Simulation summary

Within HSE06 + SOC, a Ga₀.₅In₀.₅P/In₀.₀₆₂₅Al₀.₂₅Ga₀.₆₈₇₅P heterostructure on a (001) GaAs substrate is found to have a ΔEc (In0.0625Al0.25Ga0.6875P relative to Ga0.5In0.5P) of -0.144 eV, a ΔEv (Ga0.5In0.5P relative to In0.0625Al0.25Ga0.6875P) of -0.0253 eV, a calculated bandgap of Ga0.5In0.5P of 1.94 eV and a calculated bandgap of In₀.₀₆₂₅Al₀.₂₅Ga₀.₆₈₇₅P of 1.77 eV.
the HfO₂(011) [Pbca]/monoclinic ZrS₃(001) interface was studied in r²SCAN+rVV10 with HSE06 band edges, where its ΔEv (HfO₂ relative to ZrS₃) equals -0.392 eV and its ΔEc (HfO₂ relative to ZrS₃) equals 3.65 eV.
Within r²SCAN+rVV10, the cubic ThTe(100)/cubic Y₃Al₅O₁₂(100) interface, coincidence cell 2 is found to have a minimum distance across the interface d_min of 2.26 angstrom and an interface dipole Δ of 1.27 eV.
Within r²SCAN with hybrid band edges, the amorphous Zn₀.₈Si₀.₂O₁.₂/4H-SiC insulator-semiconductor interface (remark: a learned potential made the glass) is found to have a valence-edge offset (barrier for holes) of 2.20 eV.
the monoclinic SrSiO₃(11-1)/orthorhombic Ba₂ZnSb₂(010) interface was studied in r²SCAN+rVV10, where its ideal work of separation (W_sep) equals 0.468 J/m2, its minimum distance across the interface d_min equals 2.52 angstrom and its interface dipole Δ equals 0.152 eV.
I4/mmm In(110) on Fd-3m PrPt2(111), fit 4 was studied in r²SCAN+rVV10, where its ideal work of separation (W_sep) equals 2.55 J/m2, its minimum distance across the interface d_min equals 2.69 angstrom and its work function of In minus that of PrPt₂ equals 0.175 eV.
Within r²SCAN+rVV10 with HSE06 band edges, the rhombohedral Bi₂Te₂S(0001)/monoclinic CaTiSiO₅(100) interface is found to have a ΔEv (Bi₂Te₂S relative to CaTiSiO₅) of 2.86 eV and a ΔEc (Bi₂Te₂S relative to CaTiSiO₅) of -1.64 eV.
Within r²SCAN+rVV10, the tetragonal SnF₄(001)/hexagonal MoSe₂(0001) interface, coincidence cell 2 is found to have an ideal work of separation (W_sep) of 0.231 J/m2, a minimum distance across the interface d_min of 3.06 angstrom and an interface dipole Δ of 1.83 eV.